Simulation summary

Formula	Symmetry	Case	Method	Remark	Result
cubic Al₂Ca	Fd-3m, No. 227	Ca on the Al site	RPBE + dilute-defect thermodynamics	not checked against measurements	E_f^eff (300 °C, stoichiometric) 1.69 eV; effective formation energy at 300 °C with 0.2 at.% excess Al 2.88 eV; effective formation energy at 300 °C with 0.2 at.% excess Ca 0.00 eV
orthorhombic nickel monosilicide	Pnma, No. 62	vacant Ni site	PBEsol + dilute-defect thermodynamics	the same calculation in r2SCAN missed its lab check on diffusion in compounds	E_f^eff (300 °C, stoichiometric) 1.31 eV; effective formation energy at 300 °C with 0.2 at.% excess Ni 2.18 eV; effective formation energy at 300 °C with 0.2 at.% excess Si 0.10 eV
trigonal Cu₂Al₃	P-3m1, No. 164	vacant Al site, Wyckoff multiplicity 1, site symmetry -3m.	r²SCAN + dilute-defect thermodynamics	this method missed its lab check on diffusion in compounds	E_f^eff (300 °C, stoichiometric) 0.48 eV; effective formation energy at 300 °C with 0.2 at.% excess Al 0.58 eV; effective formation energy at 300 °C with 0.2 at.% excess Cu 0.42 eV
monoclinic AuAl	P2₁/m, No. 11	Au self-interstitial, interstitial void site, not a split interstitial, lowest-energy configuration found, cell setting with β = 92°	RPBE + dilute-defect thermodynamics	not checked against measurements	E_f^eff (300 °C, stoichiometric) 1.64 eV; effective formation energy at 300 °C with 0.2 at.% excess Al 1.99 eV; effective formation energy at 300 °C with 0.2 at.% excess Au 1.09 eV
orthorhombic Al₆Re	Cmcm, No. 63	vacant Re site	PBEsol + dilute-defect thermodynamics	the same calculation in r2SCAN missed its lab check on diffusion in compounds	E_f^eff (300 °C, stoichiometric) 1.20 eV; effective formation energy at 300 °C with 0.2 at.% excess Al 0.11 eV; effective formation energy at 300 °C with 0.2 at.% excess Re 2.75 eV
tetragonal pentatungsten trisilicide	I4/mcm, No. 140	vacant W site, site symmetry m.., multiplicity 16	r²SCAN + dilute-defect thermodynamics	this method missed its lab check on diffusion in compounds	E_f^eff (300 °C, stoichiometric) 1.30 eV; effective formation energy at 300 °C with 0.2 at.% excess Si 0.80 eV; effective formation energy at 300 °C with 0.2 at.% excess W 1.48 eV
orthorhombic yttrium monosilicide	Cmcm, No. 63	Y self-interstitial, most favourable hollow-site position identified, excluding dumbbell configurations	RPBE + dilute-defect thermodynamics	not checked against measurements	E_f^eff (300 °C, stoichiometric) 6.42 eV; effective formation energy at 300 °C with 0.2 at.% excess Si 7.68 eV; effective formation energy at 300 °C with 0.2 at.% excess Y 4.50 eV
orthorhombic Al₂Ti	Cmmm, No. 65	vacant Al site, 4-fold m2m site, setting with a < b	r²SCAN + dilute-defect thermodynamics	this method missed its lab check on diffusion in compounds; uses lower magnetic states in which it wasn't relaxed	E_f^eff (300 °C, stoichiometric) 2.40 eV; effective formation energy at 300 °C with 0.2 at.% excess Al 2.78 eV; effective formation energy at 300 °C with 0.2 at.% excess Ti 2.01 eV